DFT results

Calculations on an O atom (bonded to 1 In, 1 Ga and 1 Zn; 3.54 Å from the defect) at interstitial H (charge -1; as H on metal; nearest metals Ga at 1.6 Å, Zn at 2.1 Å, Ga at 3.2 Å, Zn at 3.4 Å and In at 3.7 Å) in amorphous InGaZnO4 with a low mass density of 4.75 g cm⁻³ with HSE06 on r²SCAN geometries (remark: such values missed their lab check; a learned potential made the glass; usually not the lowest form at this charge) yield a quadrupole coupling C_Q of ¹⁷O of 4.81 MHz.